Computed values

With r2SCAN+rVV10, we obtain for Sn (100) [I4₁/amd] on top of Nb₃B₂ (110) [P4/mbm], lattice match 2 a W_sep of 3.18 J/m2, a closest atomic contact across the interface of 2.87 angstrom and a contact potential difference of -0.675 eV.
Calculations on MgS0.5625Se0.4375/Cd0.125Mg0.875Se on InP(110) with HSE06 with spin–orbit coupling yield an electron barrier from MgS₀.₅₆₂₅Se₀.₄₃₇₅ into Cd₀.₁₂₅Mg₀.₈₇₅Se of -0.177 eV, a hole barrier from MgS₀.₅₆₂₅Se₀.₄₃₇₅ into Cd₀.₁₂₅Mg₀.₈₇₅Se of -0.334 eV, a calculated band gap Eg of MgS₀.₅₆₂₅Se₀.₄₃₇₅ of 3.67 eV and a calculated band gap Eg of Cd₀.₁₂₅Mg₀.₈₇₅Se of 3.16 eV.
Calculations on W (100) [Pm3̄n]/MgTi₂O₅ (110) [Cmcm] with r2SCAN+rVV10 with HSE06 band edges (remark: this method failed a lab check: a barrier's change between two metals on one substrate) yield a φBn of 0.514 eV and a φBp of 3.94 eV.
Calculations on TaSe₂/single-layer GaS with r2SCAN+rVV10 with HSE06 band edges (remark: this method failed a lab check: a barrier's change between two contacts, against spectra) yield a φBn of 1.90 eV and a φBp of 1.38 eV.
Calculations on Ca₃AsCl₃ (space group No. 221) with HSE06 with spin-orbit coupling where it matters, averaged at 300 K, over all directions yield a direction-averaged hole mass from HSE06 of 0.55 mₑ.
Calculations on Zr₃Pt in contact with Al₂O₃ with r2SCAN with HSE06 band edges (remark: a learned potential made the glass; doubtful) yield a φBp of 4.59 eV.
With r2SCAN+rVV10 with HSE06 band edges, we obtain for the CaMg₂Sb₂ (101̄1) [P3̄m1]/TiO₂ (101) [P4₂/mnm] interface, lattice match 4 a hole barrier from CaMg₂Sb₂ into TiO₂ of 3.05 eV and an electron barrier from TiO₂ into CaMg₂Sb₂ of 0.848 eV.
With r2SCAN+rVV10, we obtain for MnGa (001) [P4/mmm] on top of CoAl₂O₄ (110) [Fd3̄m], lattice match 2 (remark: this method failed a lab check: work of separation) a W_sep of 1.77 J/m2.
Calculations on Pd (100) [Fm3̄m]/SnSe (010) [Cmcm] with r2SCAN+rVV10 with HSE06 band edges (remark: this method failed a lab check: a barrier's change between two metals on one substrate) yield a φBn of -0.00628 eV and a φBp of 0.496 eV.
Calculations on Pm-3m NiAl(110) on P-3m1 BaMg2P2(0001), fit 2 with r2SCAN+rVV10 yield a closest atomic contact across the interface of 2.38 angstrom and an interface dipole of 1.92 eV.
With r2SCAN+rVV10 with HSE06 band edges, we obtain for the Na₃OCl (110) [Pm3̄m]/Ge (110) [Fd3̄m] interface, lattice match 2 a hole barrier from Na₃OCl into Ge of -2.65 eV and an electron barrier from Ge into Na₃OCl of 0.343 eV.
With r2SCAN+rVV10, we obtain for TaS₃ (101̄) [P2₁/m] on top of Hf (101̄0) [P6₃/mmc] a W_sep of 3.64 J/m2, a closest atomic contact across the interface of 2.44 angstrom and a contact potential difference of 0.967 eV.
Calculations on CaAl₄O₇ (111̄) [C2/c] on top of CdTe (110) [F4̄3m] with r2SCAN+rVV10 yield a W_sep of 0.508 J/m2, a closest atomic contact across the interface of 2.19 angstrom and an interface dipole of 0.514 eV.
With r2SCAN+rVV10, we obtain for P63/mmc TiSe(10-10) on Immm Rb2PtS2(011) (remark: this method failed a lab check: work of separation) a W_sep of 0.318 J/m2.
Calculations on VN (100) [Fm3̄m]/SrS₂ (112) [I4/mcm] with r2SCAN+rVV10 with HSE06 band edges (remark: this method failed a lab check: a barrier's change between two metals on one substrate) yield a φBn of 1.13 eV and a φBp of 1.25 eV.
Calculations on LaOF (100) [P4/nmm] on top of Ge (100) [Fd3̄m], lattice match 4 with r2SCAN+rVV10 yield a W_sep of 0.944 J/m2, a closest atomic contact across the interface of 1.85 angstrom and an interface dipole of -2.54 eV.